First-principles data

1. amorphous mixed oxide of indium, gallium and zinc in the atomic proportions 2:1:3, Zn atom (bonded to 5 O at 1.95 to 2.18 Å), non-defective cell, melt-quench realization 5: HSE06 on r2SCAN geometries (remark: such values missed their lab check; a learned potential made the glass) C_Q (e²qQ/h) of ⁶⁷Zn -27.5 MHz
2. reaction MoH2Cp2* → MoHCp2* + H* on Mo(321) precovered with 10.8 NH per nm², slab area 1.67 × 10⁻¹⁴ cm² per cell: harmonic transition-state theory on RPBE//rev-vdW-DF2 (remark: no saddle, as the path falls straight to the products; may be too fast, as any rise to the separated fragments isn't counted) decadic logarithm of the reactive sticking coefficient at 300 °C in the absence of blocking by the layer -28.1
3. lone H$_{2}$S molecule on free-standing monolayer h-BN with a 10-atom double-hexagon pore, one H bonded to each of its 8 edge atoms, inequivalent top and bottom sides of the relaxed defect, top assigned to one of them by convention: r2SCAN+rVV10 ZPE correction to the energy of the transition state for passing through, relative to the free gas 0.049 eV
4. the aqueous cleavage of the Si-O bond of SiF3-OSi(OH)3 (a cluster model of SiO2) by acid hydrolysis with H3O⁺, 1 further explicit water, etchant at 1 mol/L, associative path: ωB97M-V/SMD//B3LYP-D4 (remark: this method missed its lab check; with so few waters the separated reactants lie too high, so the etchant seems too reactive) ΔG of the product complex vs. separated reactants (25 °C) 54.9 kJ mol⁻¹
5. hydroxylated m-HfO$_{2}$(001) (7.6 μ-OH per nm²), band of the bend of OH bonded to two Hf (the highest in wavenumber of 3 such; one mode per cell) at the reacting site after the step O-H* + O-MoO2Cl* → (O)2MoO2* + HCl (earlier: MoO2Cl2 binds at O-H and loses Cl as HCl), computational cell 1.1 nm² in area: GGA-PBEsol (remark: such values missed their lab check in r2SCAN+rVV10; the product may have lower forms) harmonic normal-mode frequency 1261 cm⁻¹
6. adsorbate-free Ag(111) surface, ordered monolayer of C6H6O (R-OH → RO* + ½ H2, R = phenyl), molecular coverage 3.97 nm⁻², 2 per periodic cell: optB88-vdW on rev-vdW-DF2 geometries (remark: this kind of calculation missed its lab check; such changes were mostly too negative; noisy by about 0.05 eV) work function change upon coating -0.03 eV
7. chlorinated α-Al2O3(0001), with 5.1 terminal Cl and 5.1 bridging OH per nm², O atom (in C9H21O3Ti; bonded to C and Ti, and to Al of the surface; one of 2 alike) of the adsorbed product of the step O-H* + Ti(OiPr)4 → O-Ti(OiPr)3* + iPrOH, coverage 0.73 per nm²: PBEsol ΔSCF on r2SCAN+rVV10 geometries (remark: not checked against measurements; the product may have lower forms) oxygen 1s core-level binding-energy shift relative to O bonded to C and Ti in gaseous Ti(OiPr)4 2.26 eV
8. ordered Ga$_{0.25}$Al$_{0.75}$P (space group P-43m, No. 215), Au$_{\mathrm{Ga}}$, chemically ordered alloy: r2SCAN with HSE06 band edges (remark: such peaks were too low in GaN) peak emission energy E$_{em}$ for electron capture at charge 0 (if radiative) 1.13 eV
9. (101) surface of α-cristobalite SiO$_{2}$ with 4.9 Q³ silanols/nm², band of the rock of CH3 bonded to C (the 3rd highest in wavenumber of 5 such; one mode per cell) at the reacting site after the step O-HfCl3* + tBuOH → O-HfCl2(OtBu)* + HCl (earlier: HfCl4 binds at O-H and loses Cl as HCl), computational cell 1.6 nm² in area: GGA-PBEsol (remark: not checked against measurements; the product may have lower forms) absolute IR intensity A per cell (E-field perpendicular to the surface) 0.0 km/mol
10. 4H-SiC, Au$_{\mathrm{Si}}$, 4H polytype, charge 0, spin 3/2, on the hexagonal site of Si, about C3v symmetry, nucleus: Si with 4 C at 1.85 to 1.89 Å, 3.11 Å from the atom with the most spin, mean of 6 alike: r2SCAN on HSE06 geometries (remark: the isotropic part lacks core polarization) isotropic hyperfine constant a(²⁹Si) 3.26 MHz, anisotropic HF interaction constant b for ²⁹Si (defined by A∥ = a + 2b) -0.29 MHz
11. one excess Ni atom in amorphous carbon hydrogenated to 36 at.% H, charge state +1, E$_{F}$ at midgap, averaged over the lowest-energy site of each cell: PBEsol on r2SCAN geometries (remark: not checked against measurements; the glass is a bond-switching model) solution energy with bulk nickel as the reference state 2.01 eV, solution energy relative to an isolated Ni atom -3.45 eV
12. intermediate in the gas-phase formation of Rh(C$_{2}$H$_{5}$)F$_{5}$ and Zn(C$_{2}$H$_{5}$)F from RhF$_{6}$ and Zn(C$_{2}$H$_{5}$)$_{2}$ via ligand exchange, quartet, whose only reacting bonds are the old Zn-C and the new Zn-F: ωB97X-D3(BJ) spin density summed over the first reactant's atoms 1.11
13. amorphous In-Ga-Zn oxide (In:Ga:Zn = 1:1:2), In atom (bonded to 6 O at 2.11 to 2.30 Å), defect-free, quenched sample 7: HSE06 on r2SCAN geometries (remark: such values missed their lab check, which had only other elements; a learned potential made the glass; the sign means little, as η is near 1) ¹¹⁵In C_Q 104 MHz
14. adsorbate-free Ni(111) surface, ordered monolayer of the thiol C10H5F17S (R-SH → RS* + ½ H2, R = 1H,1H,2H,2H-perfluorodecyl), molecular coverage 2.75 nm⁻², 1 per periodic cell: rev-vdW-DF2 (remark: this kind of calculation missed its lab check; such changes were mostly too negative) work function change upon coating -0.06 eV
15. RuO4 adsorbed on θ-TaN(0001), with a full layer of NH in the places of the next N, coverage 1.12 per nm², intact: r2SCAN+rVV10 (remark: not checked against measurements; an idealized termination; a bond of the surface opens) adsorption energy, defined as E(adsorbate/surface) − E(surface) − E(free adsorbate) -3.25 eV
16. HfSiO$_{4}$ (space group I4$_{1}$/amd, No. 141), Y$_{\mathrm{Hf}}$-H$_{\mathrm{i}}$ associate, charge -1, spin 1/2, about C1 symmetry, nucleus: O with 1 Si at 1.65 Å and 2 Hf at 2.13 to 2.20 Å, 2.11 Å from the atom with the most spin: DD-PBE0 on HSE06 geometries (remark: this charge is never the stable one) isotropic part of the ¹⁷O hyperfine tensor -33.3 MHz, ¹⁷O dipolar hyperfine coupling T (A∥ = a$_{iso}$ + 2T) -9.07 MHz, spin density integrated over the atom's Voronoi cell 0.050 electrons
17. amorphous mixed oxide of indium, gallium and zinc in the atomic proportions 3:2:1, non-defective cell, melt-quench realization 3: r2SCAN ΔSCF (remark: such values missed their lab check; a learned potential made the glass) change in the average core-level separation E$_{b}$(O 1s) − E$_{b}$(In 3d) compared with the In$_{2}$O$_{3}$ crystal 0.11 eV, change in the mean core-level separation E$_{b}$(O 1s) − E$_{b}$(Ga 2p) compared with the β-Ga$_{2}$O$_{3}$ crystal -0.37 eV, change in the average core-level separation E$_{b}$(O 1s) − E$_{b}$(Zn 2p) compared with the ZnO crystal -0.31 eV
18. cassiterite (SnO$_{2}$), Cr$_{\mathrm{Sn}}$, total magnetic moment 2 μB for q = 0 and 3 μB for q = -1: r²SCAN generalised configuration coordinate offset ΔQ between the 0 and -1 charge states 0.99 amu^½ Å, max. atomic displacement, 0/-1 0.08 Å
19. beryllium-doped GaSb (F-43m) with a dopant concentration of 2.7×10²⁰ atoms/cm³ (1.56% of the gallium replaced), ordered doping with neutral centers, lattice parameters constrained to undoped r2SCAN+rVV10 values, excluding spin-orbit coupling: TASK on r2SCAN geometries (remark: not checked against measurements) doped-to-undoped band velocity ratio at the Fermi surface, corrected for supercell band folding 0.99, band-unfolding weight on the Fermi surface 99 %, Be contribution to the band at the Fermi level 0.3 %, contribution of the replaced host atom to the band at the Fermi surface before doping 0.3 %
20. Au (space group Fm-3m, No. 225), vacancy-mediated migration of nickel, occupying the Au lattice site, associated with a missing Au atom: optB86b-vdW on r2SCAN geometries (remark: the same calculation in r2SCAN missed its lab check on differences between solutes) E$_{a}$ for diffusion, equilibrium c$_{v}$ 1.41 eV, activation energy for diffusion with a frozen-in vacancy concentration 0.80 eV
21. bixbyite In$_{2}$O$_{3}$ (space group Ia-3, No. 206), Te$_{\mathrm{O}}$, μ$_{tot}$(q = +6) = 0 μB, μ$_{tot}$(q = +5) = 1 μB, q = +6 in a metastable atomic configuration: DD-r2SCAN (remark: it has rearranged away from the named sites; a lower state was found; one charge is never the lowest (negative U); an unsure charge correction; the host also self-traps holes; such values missed their lab check) vertical transition energy for radiative hole capture, initial charge state +5 0.07 eV
22. GaAs, B$_{\mathrm{Ga}}$-V$_{\mathrm{Ga}}$ associate, charge 0, spin 3/2, about Cs symmetry, nucleus: Ga with 4 As at 2.44 to 2.49 Å, 2.49 Å from the atom with the most spin, mean of 2 alike: r2SCAN on HSE06 geometries (remark: the ground state is unsure; the isotropic part lacks core polarization; in a test radical the isotropic part was over 25% off the all-electron value) A$_{iso}$(⁶⁹Ga) -14.2 MHz, ⁶⁹Ga anisotropic hyperfine parameter b (A∥ = a + 2b) 1.52 MHz
23. interstitial H in amorphous In-Hf oxide (In:Hf = 5:1), 155-atom sample no. 4: HSE (remark: a learned potential made the glass; the activation energy is too high, to judge by measurements on In-Ga-Zn oxides) long-range E$_{m}$ from the lowest-energy site in the +1 charge state 1.37 eV
24. pre-reaction complex of the gas-phase protolysis Ti(CH$_{3}$)Cl$_{3}$ + CH$_{3}$OH → Ti(CH$_{3}$O)Cl$_{3}$ + CH$_{4}$, S = 0: ωB97X-D3(BJ) S$_{rel}$ (298 K, 1 bar, separated reactants as zero) -151.1 J/(mol K), Hirshfeld partial charge summed over the first reactant's atoms -0.22 e
25. monoclinic HfO$_{2}$(010) film contacted on both sides by Pt(111), Hf atom (bonded to 4 O at 1.97 to 2.08 Å, 1 Pt at 2.67 Å and 1 N at 2.74 Å; bonded to the added N; 2.5 Å into the monoclinic HfO2(010) from the electrode's outer plane) at interstitial N (1.2 Å outside the electrode's outer plane) in a stack: LAK ΔSCF on r2SCAN geometries (remark: atoms' shifts narrowly missed their lab check; one small model of the interface; the frozen core made Hf's shifts 21% too large in test molecules) Hf 4f binding energy shift with respect to the same atom without the defect 0.33 eV
26. single Se atom on free-standing 1L h-BN with a 21.8° 5–7 tilt grain boundary and N–N bonds, inequivalent top and bottom sides of the relaxed defect, top assigned to one of them by convention: transition-state theory on HSE06-D3(BJ) on r2SCAN+rVV10 geometries (remark: not checked against measurements; bonds of the sheet break open; the atom probably desorbs more easily than it passes; rough, by a factor of ten or more; no tunnelling) log10(k / s⁻¹) for passage through the sheet from the landing site on approach from above, 25 °C -59.5, log10(k / s⁻¹) for passage through the sheet from the landing site on approach from above, 400 °C -19.4
27. amorphous mixed oxide of indium, gallium and zinc in the atomic proportions 3:1:1, O atom (bonded to 3 In and 1 Ga at 2.07 to 2.57 Å), non-defective cell, melt-quench realization 7: r²SCAN (remark: such values missed their lab check; a learned potential made the glass; the sign means little, as η is near 1) ¹⁷O quadrupole coupling constant (C_Q) 3.15 MHz, EFG asymmetry parameter η 0.94
28. Ru(CH$_{2}$CHCHCH$_{2}$)(CO)$_{3}$* → Ru(CO)$_{3}$* + CH$_{2}$CHCHCH$_{2}$* on CO/Ru(0001) (CO precoverage = 7.5 nm⁻²), slab area 1.59 × 10⁻¹⁴ cm² per cell: harmonic transition-state theory on RPBE//rev-vdW-DF2 (remark: the saddle has no imaginary mode on a rigid slab; may be too fast, as any rise to the separated fragments isn't counted) decadic logarithm of the reactive sticking coefficient at 300 °C in the absence of blocking by the layer -29.9
29. a-GaZnO (Ga:Zn = 1:5), O atom (bonded to 4 Zn; 3.70 Å from the defect) at an O vacancy holding one H (charge +1; as H on metal; the missing O was bonded to 1 Ga and 2 Zn; nearest metals Zn at 1.7 Å, Zn at 1.8 Å, Ga at 2.9 Å, Zn at 3.0 Å and Zn at 3.5 Å): r²SCAN (remark: not checked against measurements; a learned potential made the glass; without the cell's charged background, about 0.2 eV higher per unit of positive charge; with the core hole its sign may differ) ΔE$_{B}$(O 1s, initial state) with respect to the pristine-film O average 0.19 eV, defect-induced initial-state shift in the O 1s binding energy of the same atom -0.15 eV
30. InAl3As4 (space group P-43m), Co on Al's site, an ordered alloy: DD-RSH-CAM (remark: may be too deep; less sure for a partly filled d or f shell; this method missed its lab check) acceptor level (0/-) above E$_{v}$ 0.25 eV, acceptor level (0/-) below E$_{c}$ 2.01 eV
31. amorphous In-Ga-Zn oxide (In:Ga:Zn = 1:2:1), O atom (bonded to 2 Ga and 2 Zn; 3.03 Å from the defect) at an O vacancy holding one H (charge +1; as H on metal; the missing O was bonded to 2 Ga and 1 Zn; nearest metals Ga at 1.6 Å, Zn at 2.6 Å, Ga at 2.7 Å, Ga at 2.9 Å and Ga at 3.1 Å): LAK on r2SCAN geometries (remark: such values missed their lab check; a learned potential made the glass) ¹⁷O quadrupole coupling constant (C_Q) 3.53 MHz
32. ordered Hf$_{0.5}$Zr$_{0.5}$O$_{2}$ (space group Pc, No. 7), Sr$_{\mathrm{Hf}}$-H$_{\mathrm{i}}$ associate, polar orthorhombic phase, Hf and Zr in alternate (001) planes, charge -3, atom: Sr with 7 O at 2.34 to 2.51 Å and 1 H at 2.40 Å, part of the defect: r2SCAN ΔSCF (remark: such values missed their lab check, which had only other elements) ΔE$_{B}$(Sr 3d) relative to Sr_Hf (q = -2) 0.11 eV, initial-state component of the Sr 3d XPS chemical shift, referenced to strontium substituting for hafnium in the -2 charge state 0.16 eV, final-state contribution to the Sr 3d core-level shift relative to Sr on the Hf site in charge state -2 -0.05 eV